Simulation summary

In2SnBi2 (#12), -1% biaxial strain in the (100) plane; DFT-PBEsol (remark: without LO-TO splitting); maximum zone-center phonon frequency (no LO-TO splitting): 113 cm⁻¹
Na2AgAuF8 (#69); r2SCAN+D3(BJ); computed band-gap energy: 1.41 eV
PbTe (#194), +1.6% uniaxial strain along [11-20]; DFT (LDA); strain energy: 0.620 meV atom⁻¹; uniaxial stress (tension positive): 0.460 GPa
Mg2LaS3 (#164); PET-OMat-S (machine-learned potential); c44: 45.41 GPa; Poisson's ratio (Hill): 0.270; longitudinal sound velocity v_l (polycrystalline): 5.679 km s⁻¹; transverse wave speed c_T in a polycrystalline solid: 3.187 km s⁻¹; Debye temperature from elastic wave velocities: 386.2 K